NbRh5, (100) film, about 8 Å thick, with Ta for the outermost Nb by GGA-PBEsol -> average distance from each atom to its closest neighbor 2.608 Å, thickness excluding van der Waals radii 5.625 Å, distance from a substituted site to the nearest host atom in the film 2.578 Å
MnB2TiO6 [R-3], neutral H interstitial, 40-atom cell by PBEsol+U -> total magnetization of the cell 21 Bohr magnetons, maximum spin magnetic moment on a single atom 4.625 Bohr magnetons
tetragonal Zr2WGe2 [P4/mbm] by BLYP (remark: doubtful: it includes the strain energy of another functional's geometry) -> formation energy from the elements -0.4 eV atom⁻¹
tetragonal Cs2MgBr4 [I4/mmm], (100) facet, 13.4 Å film by SCAN+rVV10 (remark: doubtful: it includes the strain energy of another functional's geometry) -> γ_surf 0.2 J/m2
rhombohedral MgTi3O6 [R-3] by SevenNet-l3i5 (machine-learned potential) -> lowest Γ-point phonon frequency excluding acoustic modes (imaginary reported as negative) 159.3 cm^-1
TiSi3C4 [Cm], (010) surface, 4.7 Å film by HSEsol -> calculated smallest direct gap 0.833 eV
monoclinic Li2MnF5 [C2/c] by GGA-PBEsol -> calculated largest gap near EF 1.174 eV, calculated occupied-unoccupied gap 1.107 eV
trigonal TiCuAl3 [P3m1] by PBEsol+DMFT -> max. long-lived d moment (PM state) 0.266 Bohr magnetons, maximum instantaneous local moment of a d shell 1.705 Bohr magnetons, effective mass enhancement 1.167
monoclinic PdTe5 [P2/m], In_Pd, 1 in 4 by r2SCAN meta-GGA -> a-axis length 5.287 Å, b 4.192 Å, c lattice constant 8.250 Å, average bond length at the dopant site (6 nearest neighbors) 2.994 Å, volume change per atom 2.856 %
tetragonal CsAgCl2 [P4/nmm], (001) facet, 9.7 Å film by HSE06 hybrid DFT -> average distance from each atom to its closest neighbor 2.856 Å, height difference between the highest and lowest nuclei in the film 7.032 Å, minimum nearest-neighbour distance 2.516 Å
tetragonal Rh4Cu5 [I4/mmm] by HISS -> mean density of states in a window of roughly ±0.4 eV centred on EF 0.552 states/eV per atom
BeZnS2 [I-42d], B substituting for Zn, 1 in 8 by GGA-PBEsol -> energy of substitution 3.4 eV